Simulation summary

formula  symmetry  theory  result
SnSi₅  Imm2  DFT-PBEsol  volume 22.1 Å³ per atom
Co₆Nb₇ μ phase  -  DFT (LDA)  density of states within about 0.4 eV of the Fermi level 1.064 states/eV per atom